DFT results

[DFT-r2SCAN] Y2Au3Si (yttrium gold silicide) (Pmm2, #25), biaxially strained by +1% in the (100) plane: average volume per atom = 21.2 A^3/atom
[DFT (LDA)] MgSn2I6 (magnesium tin iodide) (C2/m, #12): average volume per atom = 35.4 A^3/atom